First-principles data

HSE03 predicts that a 2D slab of ZrSn2Se3S3 (remark: doubtful) has a conduction band minimum below the vacuum level of 5.57 eV.
PW91 predicts that the hcp copper (0001) surface (12.6 Å thick layer) has a D(E) averaged from about 0.2 eV below to about 0.2 eV above EF of 0.303 states/eV per atom.
MEAM (force field) predicts that the (010) surface of MoPt2-type VPt2 (Immm) (9.5 Å film) has a surface energy γ of 2.70 J m⁻².
DFT (PBEsol) gives a neutral carbon monovacancy (V_C) in delta-tungsten carbide (supercell of 36 atoms) an average outward movement of the atoms coordinating the defect site of 0.017 Å and a largest displacement of a host atom of 0.026 Å.